First-principles data

According to HSE06-D3(BJ) on r²SCAN+rVV10 geometries, a parallel two-layer stack with ZrS$_{2}$ (AbC) below and PtSe$_{2}$ (BcA) above (stacking order: bottom → top, anions: uppercase, in-plane lattices: strained to match) (remark: not checked against measurements; sensitive to the layer spacing, which this method didn't relax) has a stacking energy relative to AbC AbC of 32.83 meV per unit cell. At the transition-state theory on PBEsol with r²SCAN+rVV10's prefactor level, one adsorbed Ir atom at a close-packed step edge of Ir(100) (remark: the same calculation in r2SCAN+rVV10 missed its lab check on barriers) shows a single-path hop rate of a step-attached adatom along the step foot at 25 °C of 5.9e-07 s⁻¹, a single-path hop rate of a step-attached adatom along the step foot at 100 °C of 0.0036 s⁻¹, a single-path hop rate of a step-attached adatom along the step foot at 250 °C of 73 s⁻¹ and a single-path hop rate of a step-attached adatom along the step foot at 400 °C of 18000 s⁻¹. At the ωB97M-V//ωB97X-D3(BJ) level, gaseous CH3CH2CH(CH3)NH (remark: not checked against measurements) shows an adiabatic electron affinity EA_ad of 0.75 eV. According to GGA-PBEsol, an isolated Cu adatom on Ti(0001) under 1.5% biaxial compressive strain (remark: the program warned about an electronic state) has a shortest distance to an Ti atom at the transition state of the lowest-barrier hop of 2.50 angstrom, a vertical distance above the clean surface's outermost atom at the saddle of the minimum-barrier hop of 1.82 angstrom and an adatom local spin magnetic moment, magnitude, by Hirshfeld analysis at the saddle of the minimum-barrier hop of 0.02 Bohr magnetons. According to rev-vdW-DF2, CH2N adsorbed on Si-terminated NiSi2(111) (remark: this method missed its lab check) has a ΔE$_{f}$ (vs. CH$_{4}$(g), NH$_{3}$(g), H$_{2}$(g)) of 1.58 eV. According to r²SCAN+rVV10, the Cu(111)/wz-Al$_{0.67}$Sc$_{0.33}$N(0001)/Cu(111) heterostructure under short-circuit conditions (8 cation planes thick, ordered alloy with zigzag chains of the rarer cation, fcc Cu strained to fit the film, abrupt single-domain model, at the interface that the polarization points away from) (remark: not checked against measurements) has an areal number density of film Sc to electrode Cu contacts of 16.9 per nm², a minimum d(Sc–Cu) across the interface (film Sc, electrode Cu) of 2.73 angstrom and a mean contact distance d(Sc_film–Cu_electrode) of 3.12 angstrom. According to HSE, La,Y-codoped polar orthorhombic (Pca2_1) ZrO$_{2}$ with La on 3.12% and Y on 3.12% of the cation sites and compensating vacancies on 1.56% of the O sites (zero external stress, one Zr$_{30}$LaYO$_{63}$ SQS supercell, one domain, index 1 for the long axis and 3 for the polar axis, pointing along P relative to fluorite) (remark: not checked against measurements) has an elastic constant C$_{44}$ of 84 GPa, an elastic constant C$_{55}$ of 74 GPa and an elastic constant C$_{66}$ of 108 GPa. According to HSE06 on r²SCAN geometries, an O atom (bonded to 1 In, 1 Ga and 1 Zn; 3.83 Å from the defect) at an O vacancy (charge +2; the missing O was bonded to 2 In and 1 Zn; nearest metals In at 2.3 Å, In at 2.6 Å, Zn at 2.8 Å, Ga at 2.9 Å and Ga at 3.4 Å) in amorphous In-Ga-Zn oxide (In:Ga:Zn = 3:2:1) (remark: such values missed their lab check; a learned potential made the glass) has a ¹⁷O quadrupolar coupling constant C_Q of -5.28 MHz. At the r²SCAN-D4//ωB97X-D3(BJ) level, the gas-phase dissociative ionization e⁻ + IrCp(CO)(PH3) → IrCp(CO)⁺ + PH3 + 2 e⁻ (remark: not checked against measurements) shows a minimum energy thermochemically required for the reaction at 0 K of 9.53 eV. At the r²SCAN+rVV10 level, wz-GaN with a cation-site La concentration of 8.33% ((0001)-oriented film at +2% biaxial strain, single Ga$_{44}$La$_{4}$N$_{48}$ special quasirandom structure, lowest unconstrained polarization-switching path found for 48 formula units) shows a volume per cation site (TS) of 24.96 Å³, a c/a ratio at the transition state of 1.585 and a calculated energy band gap (at the transition state) of 1.72 eV. At the DD-RSH-CAM level, interstitial H in alpha-AlF3 in R-3c (remark: this method missed its lab check) shows a highest stable defect charge state of 1 e and a lower end of the stable charge-state range of -1 e. According to transition-state theory on HSE06-D3(BJ)//r²SCAN+rVV10, Mo(CO)6 adsorbed on a full inhibitor layer of benzotriazole (bound by benzotriazole + NH2* → C6H4N3* + NH3; 3.4 per nm²) on a-Si$_{3}$N$_{4}$ surface bearing 4.3 NH$_{2}$ groups and 4.3 NH groups per nm² (surface cell area 1.16 nm², p = 10 Pa) (remark: not checked against measurements; one patch of a glass that a learned potential made; the slab has a lower form; with estimated vibrations) has a log10 of the equilibrium fractional coverage by the intact molecule at 250 °C, ignoring reactions of -6.6. At the rev-vdW-DF2 level, substitutional Ta on one Si site 1.5 Å below the Si-terminated IrSi(011) surface (b < a < c setting) (remark: a whole plane shifted sideways, so it may depend on the slab's size) shows a z(Ta) − z(top atoms of clean surface) of -1.63 angstrom, a displacement Δr of Ta from its nominal lattice site of 0.49 angstrom, a shortest d(Ta–Ir) of 2.51 angstrom, a shortest d(Ta–Si) of 2.76 angstrom, a Bader charge on Ta of 1.50 e and a maximum host-atom displacement of 0.55 angstrom. At the r²SCAN level, an O atom (bonded to 1 Ga and 3 Zn; 2.88 Å from the defect) at an O vacancy holding one H (charge +1; as H on metal; the missing O was bonded to 1 In, 1 Ga and 2 Zn; nearest metals Ga at 2.0 Å, Zn at 2.2 Å, Zn at 2.4 Å, In at 3.0 Å and Ga at 3.1 Å) in amorphous InGaZnO$_{4}$ (remark: such values missed their lab check; a learned potential made the glass) shows a ¹⁷O quadrupolar coupling constant C_Q of 1.48 MHz and an electric field gradient asymmetry parameter of 0.68. At the PBEsol + Landauer transport level, the bcc Mo(110) / 7.2 O atoms per nm² / hcp Ru(0001) junction (layers listed bottom to top, 14:15 commensurate supercell, up to 1.4% strain, close-packed directions misaligned by 11° between successive crystals) (remark: the same calculation in r2SCAN missed its lab check on sharp joins of pure metals; an idealized interface) shows a RA product of 1.37 fΩ m², an average probability that an electron coming from the lower Mo is reflected of 60.7 %, a 1 − T̄ for electrons incident from the upper Ru (T̄ = mean transmission probability) of 71.0 % and a conductance per area from the Landauer formula of 0.4797 ×10¹⁵ S/m². According to RPBE//rev-vdW-DF2, atomic B adlayer on Co(0001) (surface cell area 0.85 nm²) (remark: not checked against measurements; the surface itself rearranges; lies above a mixture of thinner and denser layers in rev-vdW-DF2) has a mean reaction energy per adsorbate for forming the adlayer from BH$_{3}$(g) and H$_{2}$(g), at 16.5 nm⁻² of -0.80 eV and a mean reaction energy per adsorbate for forming the adlayer from BH$_{3}$(g) and H$_{2}$(g), at 18.8 nm⁻² of -0.81 eV.